Calculated properties

amorphous InGaZnO4 generated with a cooling rate of 270 K/ps, O atom (neighbours Ga at 1.91 Å (which has 4 O), Zn at 1.94 Å (3 O), Zn at 2.02 Å (3 O), Zn at 2.21 Å (6 O); 3.03 Å from the defect) at an O vacancy (charge 0; the missing O was bonded to 1 In, 1 Ga and 2 Zn; nearest metals Ga at 1.5 Å, In at 1.9 Å, Zn at 2.2 Å, Zn at 2.5 Å and In at 3.5 Å), 1 eV broadening, energy scale calibrated to ZnO's measured peak / r2SCAN with half a core hole (remark: not checked against measurements; a learned potential made the glass) / peak absorption cross section at the oxygen K edge (1st peak out of 2): 0.81 Mb / absolute height of the 2nd of 2 peaks in the oxygen K-edge absorption spectrum: 1.42 Mb